## ordered In0.125Al0.875N (Cm), P_{i}, ordered alloy
r²SCAN results
remark: the guest may have taken a host atom's site
Q_Bader(P), q = +5: 3.42 e

## wurtzite InN (P63mc), P on In's site
r²SCAN results
Q_Bader(P), q = +2: 3.35 e

## B-Ta2O5 (C2/c), P on Ta's site
r²SCAN results
remark: this charge state isn't settled
Q_Bader(P), q = +2: 3.88 e
Q_Bader(P), q = +1: 3.90 e

## C (Fd-3m), P on C's site
r²SCAN results
Q_Bader(P), q = +1: 3.28 e

## clean AlAs(110), reaction P (adatom) + As (top layer) → P (top layer) + As (adatom) (incorporation of an adatom), 1.36 nm² cell
r2SCAN+rVV10 results
Bader charge of the P atom (as an adatom): -0.92 e
Bader charge of the P atom (in the top layer): -1.59 e

## tetragonal PbTiO3 (P4mm), interstitial P
r²SCAN results
Q_Bader(P), q = +5: 3.29 e
Q_Bader(P), q = +4: 2.98 e
Q_Bader(P), q = +3: 2.52 e
Q_Bader(P), q = -1: -0.05 e

## B3 AlAs, P_{i}
r²SCAN results
remark: the guest may have taken a host atom's site
Q_Bader(P), q = +1: -1.59 e

## ordered Hf0.5Zr0.5O2 (P21), P_{Zr}, ordered alloy
r²SCAN results
Q_Bader(P), q = +1: 3.83 e
Q_Bader(P), q = -1: 2.30 e

## clean (2×2)-reconstructed GaAs(111)A surface, neutral P atom on As's site, surface supercell of 1.66 nm²
r2SCAN+rVV10 results
Bader charge of the P atom (in the second atomic layer (a fourfold site)): -0.94 e
Bader charge of the P atom (in the second atomic layer (a threefold site)): -0.76 e
Bader charge of the P atom (in the fourth atomic layer): -0.90 e
Bader charge of the P atom (in the sixth atomic layer): -0.90 e

## ZnTe (F-43m), P_{i}
r2SCAN+rVV10 results
Q_Bader(P), q = +1: -0.33 e
Q_Bader(P), q = -1: -0.73 e